DFT results

We ran r²SCAN on tetragonal GaIrRhZr (space group I4̄m2) and found that its PDOS(E_F) of zirconium 4d orbitals per eV per atom of Zr is 0.24, its PDOS(E_F) of rhodium 4d orbitals per eV per atom of Rh is 0.22, its PDOS(E_F) of iridium 5d orbitals per eV per atom of Ir is 0.17, its PDOS(E_F) of gallium 4s orbitals per eV per atom of Ga is 0.020 and its PDOS(E_F) of gallium 4p orbitals per eV per atom of Ga is 0.18. When Ru2TiGa (space group P4/mmm) is calculated with r²SCAN, the PDOS(E_F) of ruthenium 4d orbitals per eV per atom of Ru is 0.72, the PDOS(E_F) of titanium 3d orbitals per eV per atom of Ti is 0.56, the PDOS(E_F) of gallium 4s orbitals per eV per atom of Ga is 0.014 and the PDOS(E_F) of gallium 4p orbitals per eV per atom of Ga is 0.18.